DFT (PBEsol) predicts that HfCo<sub>6</sub>Ge<sub>3</sub>Si<sub>3</sub> (P-6m2) (uniaxial ε_[11-20] = +1.5%, ε<sub>⊥</sub> = 0) has an average DOS within approximately ±0.4 eV of the Fermi level of 0.689 states/eV per atom, a strain energy per atom of 2.805 meV/atom and a uniaxial stress (tension positive) of 5.057 GPa.